Calculated properties

1. bismuth scandium oxide BiScO4 (space group P-1, no. 2), (203) facet: r2SCAN+rVV10 χ (semilocal DFT) 5.43 eV, IE (semilocal DFT) 6.85 eV
2. Ge2As2Te5 (space group P-3m1), (0001) surface: r2SCAN+rVV10 χ (semilocal DFT) 4.38 eV, IE (semilocal DFT) 4.61 eV